Computed values

fluorite CaF2, at p = 16 GPa; GW (G0W0 from PBE); calculated VBM–CBM gap 11.45 eV [measured: CaF2 (Fm-3m) at ambient pressure: band gap 12.0 eV (298 K)]
Li3Sb (Fm-3m); PBE0; calculated VBM–CBM gap 1.94 eV [measured: band gap 1.25 eV (β)]
BaPb3F8 (Pm-3m); DFT-PBEsol; calculated VBM–CBM gap 4.46 eV
ordered Ga0.5Al0.5N (P3m1), (0001) plane strained biaxially by +2%; GW (G0W0 from PBE); calculated VBM–CBM gap 4.02 eV
BeTe (F-43m), +1% uniaxial strain along [111], other dimensions held; GW (G0W0 from PBEsol); calculated VBM–CBM gap 2.69 eV [measured: unstrained BeTe (F-43m): band gap 2.8 eV (indirect)]
Sr4S3O (Pm-3m); HSEsol; calculated VBM–CBM gap 3.19 eV
CdAs2O6 (P-31m), at p = 1.5 GPa; DFT-HSE06; calculated VBM–CBM gap 3.86 eV
Sc2InN3 (I4/mmm), under uniaxial strain of -2.4% in the [001] direction; PW91; calculated VBM–CBM gap 0.58 eV
B2 RhAl (Pm-3m), at 6 GPa; DFT-r2SCAN; calculated VBM–CBM gap 0.00 eV
PbZnS2 (P-4m2); GW (G0W0 from PBEsol); calculated VBM–CBM gap 1.24 eV
Ti2AgAl (I4/mmm); DFT-PBE; calculated VBM–CBM gap 0.00 eV
ordered In0.25Ga0.5Al0.25As (P-4m2); GW (G0W0 from PBE); calculated VBM–CBM gap 1.11 eV
NaCl; GW (G0W0 from PBE); calculated VBM–CBM gap 8.08 eV [measured: band gap 8.6 eV (298 K)]
rock-salt CaO (Fm-3m); HSE06@PBE; calculated VBM–CBM gap 5.61 eV [measured: band gap 6.9 eV (direct, optical)]
ZnO, at p = 2.5 GPa; HSE06@PBE; calculated VBM–CBM gap 2.62 eV [measured: ZnO (hexagonal, P63mc) at ambient pressure: band gap 3.3 eV]
Zn2SSe (P3m1), -1.5% biaxial strain in the (0001) plane; HSE06@PBE; calculated VBM–CBM gap 2.64 eV